Within DFT-HSE06, chromium at an interstitial site in indium aluminum phosphide (InAlP2) in P-4m2, No. 115 is found to have a nearest-neighbor Cr-P distance (charge state +2) of 2.39 angstrom, a nearest-neighbor Cr-P distance (charge state +1) of 2.45 angstrom and a nearest-neighbor Cr-P distance (charge state 0) of 2.54 angstrom.
Within DD-RSH-CAM, chromium at an interstitial site in indium aluminum phosphide (InAl3P4) in P-43m, No. 215 (alloy with an ordered atomic arrangement) (remark: this charge state isn't settled) is found to have a nearest-neighbor Cr-P distance (charge state +2) of 2.39 angstrom, a nearest-neighbor Cr-P distance (charge state +1) of 2.50 angstrom and a nearest-neighbor Cr-P distance (charge state 0) of 2.49 angstrom.